Q: What does r2SCAN give for Zr6CoAs2 (P-62m, no. 189)?
A: The r2SCAN electron-phonon resistivity at 300 K in the lowest-resistivity direction is 31.19 micro-ohm cm.

Task: estimate the r2SCAN result for B1 hafnium nitride.
Answer: r2SCAN electron-phonon resistivity at 300 K in the lowest-resistivity direction 15.64 micro-ohm cm

Q: What does r2SCAN give for hafnium tin carbide MAX phase?
A: The r2SCAN electron-phonon resistivity at 300 K in the lowest-resistivity direction is 12.80 micro-ohm cm.

Q: What does r2SCAN give for Ho3N2Se (P63/mmc, no. 194)?
A: The r2SCAN electron-phonon resistivity at 300 K in the lowest-resistivity direction is 16.89 micro-ohm cm, the r2SCAN electrical resistivity anisotropy ratio (max/min) is 67.00, the phonon-limited resistivity at 77 K from the Ziman formula (r2SCAN) is 2.90 micro-ohm cm, the phonon-limited temperature coefficient of resistivity α (r2SCAN, 300 K) is 0.409 % per K, the r2SCAN Drude scattering time τ at 300 K is 15.5 fs and the ħω_p (r²SCAN) is 3.55 eV.